DFT results

CsScTe2 [P63/mmc, No. 194] was studied in HSE06, where its calculated Eg^dir equals 2.234 eV and its hole eff. mass (directional harmonic avg.) equals 0.367 m_0.